r2SCAN predicts that Au1 Ba1 In2 Sn1 in I4mm, No. 107 has a resistivity × MFP, worst axis of 37.5 ×10⁻¹⁶ Ω m².

r2SCAN gives Pt1 Si1 Sm1 in I41md, No. 109 a resistivity × MFP, worst axis of 19.6 ×10⁻¹⁶ Ω m².